transition-state theory on r2SCAN+rVV10 run on clean W(110), reaction [C6H13S]* + Hf(NMe2)4 → NMe2* + [C6H13S]Hf(NMe2)3 (Hf(NMe2)4 = tetrakis(dimethylamido)hafnium) at a full inhibitor layer of hexanethiol (bound by HexSH → C6H13S* + ½ H2; 6.1 per nm²), 1.48 nm² slab cell, gas phase at 10 Pa (remark: not checked against measurements; from a constrained structure, not a true saddle; with estimated vibrations) finished: log10 of the prefactor of the reaction from the adsorbed state in s⁻¹ (250 °C) = 8.5, log10 of the rate constant of the reaction from the adsorbed state in s⁻¹ (250 °C) = -99.1
transition-state theory on r2SCAN+rVV10 run on clean Cu(111), reaction HfCp(NMe2)3 → C11H22HfN3* + H* (by C-H scission; HfCp(NMe2)3 = (cyclopentadienyl)tris(dimethylamido)hafnium) at a full inhibitor layer of butylphosphonic acid (bound by BuPO3H2 → PC4H10O3* + ½ H2; 5.4 per nm²), less one molecule per cell,, 1.48 nm² slab cell, gas phase at 10 Pa (remark: not checked against measurements; a surface atom is drawn up, over an unknown barrier; from a constrained structure, not a true saddle; the inhibitors move aside, over an unknown barrier; the reference layer relaxed to a lower form; with estimated vibrations) finished: log10 of the prefactor of the reaction from the adsorbed state in s⁻¹ (250 °C) = 12.7, log10 of the rate constant of the reaction from the adsorbed state in s⁻¹ (250 °C) = -15.6
transition-state theory on r2SCAN+rVV10 run on clean Ru(0001), reaction HfI4 → HfI3* + I* at a full inhibitor layer of 3-hexyne (bound by hexyne → C6H9* + ½ H2; 3.2 per nm²), less one molecule per cell,, 1.57 nm² slab cell, gas phase at 10 Pa (remark: not checked against measurements; from a constrained structure, not a true saddle; the inhibitors move aside, over an unknown barrier; the rate leaves out the wait in a deeper state, so may be far too fast; the top may be a constrained point on the way into the layer; with estimated vibrations) finished: log10 of the prefactor of the reaction from the adsorbed state in s⁻¹ (250 °C) = 13.4, log10 of the rate constant of the reaction from the adsorbed state in s⁻¹ (250 °C) = 9.8
transition-state theory on r2SCAN+rVV10 run on a-Si3N4 with 4.3 NH2/nm² and 4.3 NH/nm², reaction N-H* + PH2(tBu) → N-PH2* + isobutane (PH2(tBu) = (tert-butyl)phosphine), 1.16 nm² slab cell, gas phase at 10 Pa (remark: this method missed its lab check on sticking probabilities; its edge-sharing tetrahedra may be unusually reactive; one patch of a glass that a learned potential made; the slab has a lower form; with estimated vibrations) finished: log10 of the prefactor of the reaction from the adsorbed state in s⁻¹ (250 °C) = 11.4, log10 of the rate constant of the reaction from the adsorbed state in s⁻¹ (250 °C) = -15.6
transition-state theory on r2SCAN+rVV10 run on non-crystalline SiO2 with 4.1 surface OH groups per square nanometer, reaction Ru(tmm)(CO)3 → Ru(tmm)(CO)2* + CO (Ru(tmm)(CO)3 = tricarbonyl(trimethylenemethane)ruthenium), 1.45 nm² slab cell, gas phase at 10 Pa (remark: this method missed its lab check on sticking probabilities; one patch of a glass that a learned potential made; the adsorbed and transition states count from slightly different forms of the surface; the saddle may be that of another motion; the slab has a lower form; with estimated vibrations) finished: log10 of the prefactor of the reaction from the adsorbed state in s⁻¹ (250 °C) = 12.0, log10 of the rate constant of the reaction from the adsorbed state in s⁻¹ (250 °C) = -5.6
transition-state theory on r2SCAN+rVV10 run on non-crystalline Al2O3 with 7.2 surface OH groups per square nanometer, reaction MoOF4 → MoOF3* + F* at a full inhibitor layer of acetylacetone (enol) (bound by Hacac + OH* → C5H7O2* + H2O; 3.6 per nm²), less one molecule per cell,, 1.11 nm² slab cell, gas phase at 10 Pa (remark: not checked against measurements; from a constrained structure, not a true saddle; one patch of a glass that a learned potential made; the slab has a lower form; the true top may be higher; with estimated vibrations) finished: log10 of the prefactor of the reaction from the adsorbed state in s⁻¹ (400 °C) = 13.2, log10 of the rate constant of the reaction from the adsorbed state in s⁻¹ (400 °C) = 10.8
transition-state theory on r2SCAN+rVV10 run on non-crystalline HfO2 with 6.7 surface OH groups per square nanometer, reaction O-H* + Hf(MeCp)2Me(OMe) → O-Hf(MeCp)2(OMe)* + CH4 (Hf(MeCp)2Me(OMe) = methoxo(methyl)bis(methylcyclopentadienyl)hafnium) at a full inhibitor layer of aniline (bound by aniline + OH* → C6H6N* + H2O; 4.2 per nm²), less one molecule per cell,, 1.19 nm² slab cell, gas phase at 10 Pa (remark: not checked against measurements; a surface atom is drawn up, over an unknown barrier; an unconfirmed saddle; one patch of a glass that a learned potential made; with estimated vibrations) finished: log10 of the prefactor of the reaction from the adsorbed state in s⁻¹ (250 °C) = 10.1, log10 of the rate constant of the reaction from the adsorbed state in s⁻¹ (250 °C) = -12.9
transition-state theory on r2SCAN+rVV10 run on clean TiN(100) surface, reaction [C2H6N]* + WCl5 → Cl* + [C2H6N]WCl4* at a full inhibitor layer of bis(dimethylamino)dimethylsilane (bound by SiMe2(NMe2)2 → SiC4H12N* + C2H6N*; 1.1 per nm²), 1.78 nm² slab cell, gas phase at 10 Pa (remark: not checked against measurements; from a constrained structure, not a true saddle; its electronic state is in doubt; the constraint may raise the top; the top lies beyond the product, and no barrier on the way was located; with estimated vibrations) finished: log10 of the prefactor of the reaction from the adsorbed state in s⁻¹ (400 °C) = 13.2